Computed values

Crystal, Space group, Case, Functional, Surface energy [J/m²]
Ir9La4Si2, "P-3m1, No. 164", (10-12) surface plane, r2SCAN+rVV10, 2.11
Al2GaN5SiZn, "P21, No. 4", (102) surface plane, r²SCAN, 2.04